According to DFT-PBE, In incorporated on the Cd sublattice in L12 CdPt3 (1 out of 8) (remark: doubtful: it includes the strain energy of another functional's geometry) has a substitution energy of -0.8 eV.
At the DFT (LDA) level, a NbWB2(010) slab in Amm2 (6.4 Å thick film) shows a density of states within about 0.2 eV of the Fermi level of 0.512 states/eV per atom.
At the rSCAN level, a LiAg2(0001) slab in P-3m1 (6.8 Å thick film) (remark: doubtful: it includes the strain energy of another functional's geometry) shows a surface energy of 0.7 J/m2.
At the DFT-r2SCAN level, C incorporated on the N sublattice (next to 6 Zr) in HfZr3N4 in Pm-3m (1 out of 32) shows a lattice constant a of 4.573 Å, a mean distance from the doped site to its 6 nearest neighbours of 2.261 Å and a change in volume per atom of 0.293 %.
At the DFT-PBE level, the (11-20) surface of Pb5S3Se2 in R-3m (4.2 Å film) (remark: doubtful: it includes the strain energy of another functional's geometry) shows a surface energy of 0.2 J/m2.
According to DFT-PBEsol, MgCdSSe in R3m has a lattice constant a of 4.163 Å and a lattice constant c of 20.27 Å.
At the DFT-r2SCAN level, TaMoSe4 in P-6m2 shows a density of states within about 0.4 eV of the Fermi level of 0.345 states/eV per atom.
According to SCAN, a TaNb2C3(001) slab in I4/mmm (13.4 Å thick film) has a theoretical band gap of 0.0 eV.
At the optB88-vdW level, Nb2CS2 in R-3m (remark: doubtful: it includes the strain energy of another functional's geometry) shows a formation energy of -1.1 eV/atom.
At the rev-vdW-DF2 level, SnGeTe2 in Pmn21 shows a density of states within about 0.4 eV of the Fermi level of 0.082 states/eV per atom.
At the DFT-PBE level, K2AlBZrO6 in R3m (remark: doubtful: the cell and its end members may not have kept one structure) shows an energy of mixing from K2B2ZrO6 and K2Al2ZrO6 in the R-3m structure of 28.79 meV/atom.
At the PW91 level, the (010) facet of titanium monosilicide (TiSi) in Cmmm (4.1 Å thick film) (remark: doubtful: it includes the strain energy of another functional's geometry) shows a surface energy of 1.0 J/m2.